## amorphous 1:1:4 indium-gallium-zinc oxide, Zn atom (bonded to 4 O; 3.40 Å from the defect) at an O vacancy (charge +2; the missing O was bonded to 1 In and 3 Zn; nearest metals Zn at 2.4 Å, Zn at 2.4 Å, Zn at 2.4 Å, In at 2.6 Å and Zn at 3.1 Å)
r²SCAN results
remark: not checked against measurements; a learned potential made the glass; includes a lasting rearrangement of the glass; without the cell's charged background, about 0.2 eV higher per unit of positive charge; with the core hole its sign may differ
initial-state Zn 1s core-level binding energy shift relative to the Zn average in the defect-free film: -0.01 eV
initial-state contribution to the Zn 1s binding energy shift, referenced to the same atom with no defect present: 0.20 eV

## amorphous InGaZnO4 (cooled at 3 K/ps), Zn atom (bonded to 4 O; 3.34 Å from the defect) at interstitial H (charge -1; as H on metal; nearest metals Zn at 1.7 Å, Ga at 1.8 Å, Ga at 3.0 Å, Zn at 3.3 Å and Ga at 3.3 Å)
r²SCAN results
remark: not checked against measurements; a learned potential made the glass; usually not the lowest form at this charge; includes a lasting rearrangement of the glass; without the cell's charged background, about 0.2 eV higher per unit of positive charge; with the core hole its sign may differ
initial-state Zn 1s core-level binding energy shift relative to the Zn average in the defect-free film: -0.30 eV
initial-state contribution to the Zn 1s binding energy shift, referenced to the same atom with no defect present: 0.28 eV

## amorphous Ga-Zn-O with Ga:Zn = 1:2, Zn atom (bonded to 4 O; 2.72 Å from the defect) at interstitial H (charge +1; as a hydroxyl; nearest metals Ga at 2.4 Å, Zn at 2.4 Å, Zn at 2.4 Å, Zn at 2.7 Å and Zn at 2.9 Å)
r²SCAN results
remark: not checked against measurements; a learned potential made the glass; includes a lasting rearrangement of the glass; without the cell's charged background, about 0.2 eV higher per unit of positive charge; with the core hole its sign may differ
initial-state Zn 1s core-level binding energy shift relative to the Zn average in the defect-free film: -0.03 eV
initial-state contribution to the Zn 1s binding energy shift, referenced to the same atom with no defect present: -0.26 eV

## amorphous 3:1:2 indium-gallium-zinc oxide, Zn atom (bonded to 5 O; to 4 O without the defect; 1.85 Å from the defect) at an O vacancy (charge +2; the missing O was bonded to 3 In and 1 Zn; nearest metals Zn at 1.9 Å, In at 1.9 Å, In at 2.6 Å, In at 2.9 Å and In at 3.0 Å)
r²SCAN results
remark: not checked against measurements; a learned potential made the glass; without the cell's charged background, about 0.2 eV higher per unit of positive charge; with the core hole its sign may differ
initial-state Zn 1s core-level binding energy shift relative to the Zn average in the defect-free film: -0.18 eV
initial-state contribution to the Zn 1s binding energy shift, referenced to the same atom with no defect present: -0.45 eV

## amorphous 2:1:3 indium-gallium-zinc oxide, Zn atom (bonded to 4 O; to 5 O without the defect; 3.79 Å from the defect) at an O vacancy holding one H (charge -1; as H on metal; the missing O was bonded to 2 In and 1 Zn; nearest metals Zn at 1.8 Å, In at 2.1 Å, In at 2.3 Å, In at 3.3 Å and In at 3.4 Å)
r²SCAN results
remark: not checked against measurements; a learned potential made the glass; metals trap two of the electrons, and in HSE06 such forms are almost never as stable as charge +1; includes a lasting rearrangement of the glass; without the cell's charged background, about 0.2 eV higher per unit of positive charge; with the core hole its sign may differ
initial-state Zn 1s core-level binding energy shift relative to the Zn average in the defect-free film: -0.12 eV
initial-state contribution to the Zn 1s binding energy shift, referenced to the same atom with no defect present: 0.14 eV

## amorphous In-Ga-Zn oxide (In:Ga:Zn = 2:1:1), Zn atom (bonded to 4 O; 3.14 Å from the defect) at interstitial H (charge -1; as a hydroxyl; nearest metals In at 2.6 Å, Zn at 2.6 Å, In at 2.6 Å, In at 2.6 Å and Zn at 2.7 Å)
r²SCAN results
remark: not checked against measurements; a learned potential made the glass; it may ionize in a larger cell; metals trap two of the electrons, and in HSE06 such forms are almost never as stable as charge +1; without the cell's charged background, about 0.2 eV higher per unit of positive charge; with the core hole its sign may differ
initial-state Zn 1s core-level binding energy shift relative to the Zn average in the defect-free film: 0.26 eV
initial-state contribution to the Zn 1s binding energy shift, referenced to the same atom with no defect present: 0.10 eV

## amorphous 4:2:3 indium-gallium-zinc oxide, Zn atom (bonded to 4 O; 2.67 Å from the defect) at an O vacancy holding one H (charge +1; as H on metal; the missing O was bonded to 2 In and 1 Ga; nearest metals Ga at 1.7 Å, In at 2.2 Å, In at 2.3 Å, Zn at 2.7 Å and Zn at 3.5 Å)
r²SCAN results
remark: not checked against measurements; a learned potential made the glass; without the cell's charged background, about 0.2 eV higher per unit of positive charge; with the core hole its sign may differ
initial-state Zn 1s core-level binding energy shift relative to the Zn average in the defect-free film: -0.13 eV
initial-state contribution to the Zn 1s binding energy shift, referenced to the same atom with no defect present: 0.16 eV

## amorphous In-Zn-O with In:Zn = 1:3, Zn atom (bonded to 5 O; 3.44 Å from the defect) at interstitial H (charge +1; as a hydroxyl; nearest metals Zn at 2.5 Å, Zn at 2.5 Å, Zn at 2.6 Å, Zn at 2.6 Å and Zn at 2.6 Å)
r²SCAN results
remark: not checked against measurements; a learned potential made the glass; includes a lasting rearrangement of the glass; without the cell's charged background, about 0.2 eV higher per unit of positive charge; with the core hole its sign may differ
initial-state Zn 1s core-level binding energy shift relative to the Zn average in the defect-free film: -0.36 eV
initial-state contribution to the Zn 1s binding energy shift, referenced to the same atom with no defect present: 0.10 eV

## amorphous 5:1:6 indium-gallium-zinc oxide, Zn atom (bonded to 5 O; 3.66 Å from the defect) at an O vacancy holding two H (charge 0; as two H on metals; the missing O was bonded to 1 In, 1 Ga and 1 Zn; nearest metals Zn at 1.9 Å, Ga at 1.9 Å, In at 2.3 Å, Zn at 3.4 Å and Zn at 3.5 Å)
r²SCAN results
remark: not checked against measurements; a learned potential made the glass; with the core hole its sign may differ
initial-state Zn 1s core-level binding energy shift relative to the Zn average in the defect-free film: -0.03 eV
initial-state contribution to the Zn 1s binding energy shift, referenced to the same atom with no defect present: 0.00 eV

## amorphous In-Ga-Zn oxide (In:Ga:Zn = 1:3:6), Zn atom (bonded to 4 O; to 5 O without the defect; 3.17 Å from the defect) at interstitial H (charge -1; as a hydroxyl; nearest metals Ga at 2.4 Å, Zn at 2.5 Å, Zn at 2.6 Å, Zn at 2.7 Å and Ga at 2.9 Å)
r²SCAN results
remark: not checked against measurements; a learned potential made the glass; metals trap two of the electrons, and in HSE06 such forms are almost never as stable as charge +1; includes a lasting rearrangement of the glass; without the cell's charged background, about 0.2 eV higher per unit of positive charge; with the core hole its sign may differ
initial-state Zn 1s core-level binding energy shift relative to the Zn average in the defect-free film: -0.05 eV
initial-state contribution to the Zn 1s binding energy shift, referenced to the same atom with no defect present: -0.15 eV

## amorphous 1:1:2 indium-gallium-zinc oxide, Zn atom (bonded to 4 O; 3.64 Å from the defect) at an O vacancy holding one H (charge +1; as H on metal; the missing O was bonded to 2 Ga and 1 Zn; nearest metals Ga at 1.7 Å, Ga at 1.9 Å, Zn at 2.0 Å, In at 3.2 Å and Zn at 3.4 Å)
r²SCAN results
remark: not checked against measurements; a learned potential made the glass; without the cell's charged background, about 0.2 eV higher per unit of positive charge; with the core hole its sign may differ
initial-state Zn 1s core-level binding energy shift relative to the Zn average in the defect-free film: -0.04 eV
initial-state contribution to the Zn 1s binding energy shift, referenced to the same atom with no defect present: 0.07 eV

## amorphous In-Zn-O with In:Zn = 1:2, Zn atom (bonded to 4 O; 3.15 Å from the defect) at interstitial H (charge -1; as H on metal; nearest metals In at 1.9 Å, In at 1.9 Å, In at 3.1 Å, Zn at 3.1 Å and Zn at 3.2 Å)
r²SCAN results
remark: not checked against measurements; a learned potential made the glass; usually not the lowest form at this charge; without the cell's charged background, about 0.2 eV higher per unit of positive charge; with the core hole its sign may differ
initial-state Zn 1s core-level binding energy shift relative to the Zn average in the defect-free film: 0.37 eV
initial-state contribution to the Zn 1s binding energy shift, referenced to the same atom with no defect present: -0.03 eV

## amorphous 2:1:2 indium-gallium-zinc oxide, Zn atom (bonded to 4 O; 3.38 Å from the defect) at an O vacancy holding one H (charge -1; as H on metal; the missing O was bonded to 3 In and 1 Ga; nearest metals Ga at 1.6 Å, In at 2.2 Å, In at 2.4 Å, In at 2.5 Å and Ga at 3.4 Å)
r²SCAN results
remark: not checked against measurements; a learned potential made the glass; the structure isn't a minimum in HSE06; it may ionize in a larger cell; metals trap two of the electrons, and in HSE06 such forms are almost never as stable as charge +1; without the cell's charged background, about 0.2 eV higher per unit of positive charge; with the core hole its sign may differ
initial-state Zn 1s core-level binding energy shift relative to the Zn average in the defect-free film: -0.19 eV
initial-state contribution to the Zn 1s binding energy shift, referenced to the same atom with no defect present: -0.45 eV

## amorphous 1:2:1 indium-gallium-zinc oxide, Zn atom (bonded to 5 O; to 4 O without the defect; 3.62 Å from the defect) at an O vacancy holding one H (charge +1; as H on metal; the missing O was bonded to 1 In, 1 Ga and 1 Zn; nearest metals Ga at 1.8 Å, In at 2.1 Å, Zn at 2.5 Å, Ga at 2.8 Å and Zn at 3.4 Å)
r²SCAN results
remark: not checked against measurements; a learned potential made the glass; without the cell's charged background, about 0.2 eV higher per unit of positive charge; with the core hole its sign may differ
initial-state Zn 1s core-level binding energy shift relative to the Zn average in the defect-free film: -0.10 eV
initial-state contribution to the Zn 1s binding energy shift, referenced to the same atom with no defect present: 0.19 eV

## amorphous In-Zn-O with In:Zn = 1:5, Zn atom (bonded to 4 O; 2.69 Å from the defect) (the higher in shift of 2 such) at interstitial H (charge -1; as H on metal; nearest metals Zn at 1.6 Å, Zn at 1.7 Å, Zn at 2.7 Å, Zn at 2.7 Å and Zn at 2.8 Å)
r²SCAN results
remark: not checked against measurements; a learned potential made the glass; usually not the lowest form at this charge; without the cell's charged background, about 0.2 eV higher per unit of positive charge; with the core hole its sign may differ
initial-state Zn 1s core-level binding energy shift relative to the Zn average in the defect-free film: -0.05 eV
initial-state contribution to the Zn 1s binding energy shift, referenced to the same atom with no defect present: -0.14 eV

## amorphous In-Zn-O with In:Zn = 1:1, Zn atom (bonded to 4 O; 3.97 Å from the defect) at an O vacancy holding two H (charge +2; as one H on metal and a hydroxyl; the missing O was bonded to 3 In and 1 Zn; nearest metals Zn at 1.9 Å, In at 2.2 Å, In at 2.2 Å, In at 2.7 Å and Zn at 3.3 Å)
r²SCAN results
remark: not checked against measurements; a learned potential made the glass; the structure isn't a minimum in HSE06; without the cell's charged background, about 0.2 eV higher per unit of positive charge; with the core hole its sign may differ
initial-state Zn 1s core-level binding energy shift relative to the Zn average in the defect-free film: -0.06 eV
initial-state contribution to the Zn 1s binding energy shift, referenced to the same atom with no defect present: -0.12 eV